Simulation summary

* monoclinic HfO2 in P21/c, O_i defect, charge +1, spin 1/2, about C1 symmetry, nucleus: Hf with 8 O at 2.04 to 2.77 Å, 2.77 Å from the atom with the most spin: HSE06 (remark: the isotropic part lacks core polarization) ¹⁷⁷Hf A-tensor eigenvalue of smallest magnitude 2.24 MHz, ¹⁷⁷Hf A-tensor eigenvalue of intermediate magnitude 3.15 MHz, ¹⁷⁷Hf A-tensor eigenvalue of largest magnitude 7.77 MHz